Computed values

At the r2SCAN level, a (100) surface slab of Hf3Si (about 11 Å thick, with Zr for the outermost Hf) shows a WF of 3.58 eV. According to PBEsol, a neutral P vacancy in CaRuFeP2 in I-4m2 (25-atom cell) has a density of electronic states g(E) within roughly 0.4 eV on either side of the Fermi level of 0.615 states/eV per atom, a spin polarization ratio near the Fermi energy of -14.52 %, a total spin magnetic moment of the cell of 2.207 Bohr magnetons and a maximum site-projected spin moment of 1.064 Bohr magnetons. According to HSEsol+SOC, rock-salt BaTe in Fm-3m has a longitudinal wave velocity of the polycrystalline aggregate of 3.322 km s⁻¹, a polycrystalline transverse sound velocity of 1.888 km s⁻¹ and a Debye temperature from elastic constants of 179.5 K. At the rev-vdW-DF2 level, neutral antisite tin on the palladium sublattice (Sn_Pd) (site 1 of 4) in Pd9AuSn2 in P4/mmm (24-atom cell) shows a density of electronic states g(E) within roughly 0.4 eV on either side of the Fermi level of 0.594 states/eV per atom. At the PBEsol level, La2Cu4GeSb3 in P-4m2 shows a density of electronic states g(E) within roughly 0.4 eV on either side of the Fermi level of 0.232 states/eV per atom. At the SOGGA level, AgCuZn2(11-20) in R-3m (8.2 Å film) shows a WF of 4.04 eV. According to rev-vdW-DF2, AgCu4(001) in C2/m (12.4 Å film) has a calculated E_gap of 0.00 eV. At the HSE06 level, RhPtCu2(11-20) in R3m (8.0 Å film) (remark: doubtful: it includes the strain energy of another functional's geometry) shows a specific surface energy of 1.94 J/m2. At the r2SCAN level, a (110) surface slab of TiMnIrZn (about 8 Å thick, with Hf for the outermost Ti) shows a density of electronic states g(E) within roughly 0.2 eV on either side of the Fermi level of 0.413 states/eV per atom, a spin polarization ratio near the Fermi energy of 8.42 % and a maximum site-projected spin moment of 3.645 Bohr magnetons. At the r2SCAN level, gallium on the zinc site (Ga_Zn) (next to 6 Ag and 2 Au) in AuAg5Zn6 in Cmmm (1 in 18) (remark: doubtful: the k-mesh, or the interpolation on it, may be too coarse) shows a length of lattice vector a of 4.351 Å, a cell length b of 13.07 Å and a lattice parameter c of 6.578 Å. According to r2SCAN+rVV10, MnCr2TaO8(010) in Cmmm (9.6 Å film) (remark: not the ground state) has a density of electronic states g(E) within roughly 0.2 eV on either side of the Fermi level of 0.316 states/eV per atom, a spin polarization ratio near the Fermi energy of 100 % and a maximum site-projected spin moment of 2.877 Bohr magnetons. According to HSE06, a neutral aluminum-site vacancy (V_Al) (site 1 of 2) in ScGa3Al2N6 in R3 (48-atom cell) has a calculated maximum bandgap in the neighbourhood of the Fermi energy of 1.777 eV, a calculated gap between the highest occupied and lowest unoccupied levels of 0.744 eV, a total spin magnetic moment of the cell of 3 Bohr magnetons and a maximum site-projected spin moment of 0.581 Bohr magnetons.